First-principles data

free-standing (110) film of 5 cation layers cut from zinc blende (F-43m) AlN, indexed with a = 4.4 Å, b = 4.4 Å, c = 4.4 Å, no adsorbates / HSE06 on r²SCAN+rVV10 geometries (remark: not checked against measurements; the k-mesh can miss a band edge) / ionisation energy (mean of both faces) 6.16 eV / electron affinity (mean of both faces) 2.60 eV / theoretical band gap (counting any surface states) 3.56 eV